Computed values

AlLaSe<sub>2</sub> (P2<sub>1</sub>, no. 4), keeping the LaGaSe<sub>2</sub> lattice by HSE06 (remark: without LO-TO splitting) => highest zone-center phonon 321 cm⁻¹
MoN<sub>2</sub>W (Amm2, no. 38) by PET-OMat-S (machine-learned potential) (remark: without LO-TO splitting) => highest zone-center phonon 602 cm⁻¹
Ag<sub>3</sub>Te<sub>4</sub>V (P-43m, no. 215), ε<sub>biax</sub> = -1% in the (110) plane by HISS (remark: without LO-TO splitting) => highest zone-center phonon 279 cm⁻¹
VW<sub>2</sub> (I4/mmm, no. 139) by BEEF-vdW (remark: without LO-TO splitting) => highest zone-center phonon 304 cm⁻¹
Hg6SeTe5 (P3m1) by PBEsol (remark: without LO-TO splitting) => highest zone-center phonon 159 cm⁻¹
CaLa<sub>2</sub>PtSr (P4/mmm, no. 123) by MACE-MPA-0 (machine-learned potential) (remark: without LO-TO splitting) => highest zone-center phonon 204 cm⁻¹
CuGe<sub>2</sub>La<sub>2</sub>Pd (P-6m2, no. 187), uniaxial [1-100] strain of +1.6% by SevenNet-0 (machine-learned potential) (remark: without LO-TO splitting) => highest zone-center phonon 185 cm⁻¹
TiMn2 (I4/mmm) by r2SCAN (remark: without LO-TO splitting) => highest zone-center phonon 333 cm⁻¹
BaO<sub>6</sub>SiTe (P-6c2, no. 188) by vdW-DF2 (remark: without LO-TO splitting) => highest zone-center phonon 728 cm⁻¹
YAgCuIn (F-43m) by PBEsol (remark: without LO-TO splitting) => highest zone-center phonon 176 cm⁻¹
CsH<sub>6</sub>InLiRb (P3m1, no. 156), (0001) biaxial strain, ε<sub>∥</sub> = +1.6%, ε<sub>⊥</sub> = 0 by r2SCAN (remark: without LO-TO splitting) => highest zone-center phonon 1363 cm⁻¹
Al<sub>3</sub>CoIr<sub>2</sub> (P-3m1, no. 164) by SevenNet-l3i5 (machine-learned potential) (remark: without LO-TO splitting) => highest zone-center phonon 367 cm⁻¹
CaInO2I (C2/m) by MACE-MPA-0 (machine-learned potential) (remark: without LO-TO splitting) => highest zone-center phonon 511 cm⁻¹
NiCuTe (F-43m), -1% biaxial strain in the (001) plane by r2SCAN (remark: without LO-TO splitting) => highest zone-center phonon 221 cm⁻¹
Al<sub>4</sub>InN<sub>3</sub>P<sub>2</sub> (R3m, no. 160) by r2SCAN (remark: without LO-TO splitting) => highest zone-center phonon 764 cm⁻¹
chalcopyrite Sb<sub>2</sub>SiZn by r2SCAN (remark: without LO-TO splitting) => highest zone-center phonon 341 cm⁻¹
As<sub>3</sub>Ga<sub>3</sub>InP (R3m, no. 160), uniaxial [1-100] strain of +1% by r2SCAN (remark: without LO-TO splitting) => highest zone-center phonon 334 cm⁻¹
Al<sub>2</sub>CsKPb<sub>2</sub> (P4mm, no. 99) by SevenNet-0 (machine-learned potential) (remark: without LO-TO splitting) => highest zone-center phonon 208 cm⁻¹
Ag<sub>7</sub>O<sub>6</sub>Ta (R3, no. 146) by r2SCAN (remark: without LO-TO splitting) => highest zone-center phonon 716 cm⁻¹
Ga<sub>2</sub>STe (P6<sub>3</sub>mc, no. 186), at a pressure of 3 GPa by rVV10 (remark: without LO-TO splitting) => highest zone-center phonon 305 cm⁻¹
InAg6Al (P-6m2) by MACE-MPA-0 (machine-learned potential) (remark: without LO-TO splitting) => highest zone-center phonon 173 cm⁻¹
Ag<sub>3</sub>PdTi<sub>4</sub> (P4/mmm, no. 123) by PBEsol (remark: without LO-TO splitting) => highest zone-center phonon 239 cm⁻¹
Cd5SSeTe3 (#160), [0001] axis strained by +1.6%, remaining dimensions unchanged by PET-OMAD-S (machine-learned potential) (remark: without LO-TO splitting) => highest zone-center phonon 260 cm⁻¹
Al<sub>3</sub>Co<sub>2</sub>Ta (Cmmm, no. 65) by r2SCAN (remark: without LO-TO splitting) => highest zone-center phonon 405 cm⁻¹
NiV (P2<sub>1</sub>/m, no. 11), uniaxial [010] strain of +0.8% by PBEsol (remark: without LO-TO splitting) => highest zone-center phonon 298 cm⁻¹
InTi<sub>2</sub> (Cmcm, no. 63) by PET-OMat-S (machine-learned potential) (remark: without LO-TO splitting) => highest zone-center phonon 254 cm⁻¹
AsAuBa<sub>2</sub> (R3m, no. 160) by PBEsol (remark: without LO-TO splitting) => highest zone-center phonon 136 cm⁻¹
MgPbS<sub>4</sub>Sr<sub>2</sub> (P2/m, no. 10) by PBEsol (remark: without LO-TO splitting) => highest zone-center phonon 273 cm⁻¹
Cd2Zn3Se3Te2 (R3m), -1% biaxial strain in the (11-20) plane by Stillinger-Weber (force field) (remark: without LO-TO splitting) => highest zone-center phonon 317 cm⁻¹
Li2CdPbO4 (I-42m) by SevenNet-0 (machine-learned potential) (remark: doubtful: it relaxed to a cell whose proportions differ from the given one's by over 8%; without LO-TO splitting) => highest zone-center phonon 511 cm⁻¹
BePb4SSe4 (R3m) by PBEsol (remark: without LO-TO splitting) => highest zone-center phonon 391 cm⁻¹
NiPdSn (P4<sub>2</sub>/mmc, no. 131) by HSE06 (remark: without LO-TO splitting) => highest zone-center phonon 279 cm⁻¹